Calculations on AlN (wurtzite), Ca content 16.7% and Hf content 16.7% of cation sites ((0001) film at -1% biaxial strain, one quasi-random Al32Ca8Hf8N48 cell, lowest unconstrained path found for polarization reversal in 48 formula units) with DFT-PBEsol (remark: not checked against measurements) yield a barrier height for polarization switching of 42.6 meV per formula unit.
Calculations on polar o-HfO2 with 6.25% of the cations replaced by Sc and 1.56% of the O sites left vacant as compensation ((001) film at +1% biaxial strain, one quasi-random Hf30Sc2O63 cell, uniform polarization reversal with the polar and spacer layers swapping roles) with HSE06 on r2SCAN+rVV10 geometries (remark: not checked against measurements) yield a barrier height for polarization switching of 30.1 meV per formula unit.